DFT results

Li7Fe2O9 (#1) / r2SCAN+U / formation energy: -1.7 eV atom⁻¹
FeTi4(PO4)6 (#148) / r2SCAN+U / formation energy: -2.8 eV atom⁻¹
UVB4 (#65) / DFT-PBE / formation energy: -0.7 eV atom⁻¹
W2O3Cl4 (#12) / r2SCAN+rVV10 / formation energy: -1.7 eV atom⁻¹
Bi4O5Te (#1) / r2SCAN+rVV10 / formation energy: -1.1 eV atom⁻¹
KAu3Se2 (#164) / r2SCAN+rVV10 / formation energy: -0.4 eV atom⁻¹
Ca2Rh4GeSb (Pmn21) / DFT-r2SCAN / formation energy: -0.6 eV atom⁻¹
CaCoGa5 (#123) / DFT-r2SCAN / formation energy: -0.3 eV atom⁻¹
NaAuS (Fddd) / DFT-r2SCAN / formation energy: -0.8 eV atom⁻¹
Rb3Sb2Br9 (#164) / DFT-PBE / formation energy: -1.2 eV atom⁻¹
KAg3S2 (#12) / DFT-r2SCAN / formation energy: -0.5 eV atom⁻¹
K3Sc3Zr2O10 (#12) / r2SCAN+rVV10 / formation energy: -3.3 eV atom⁻¹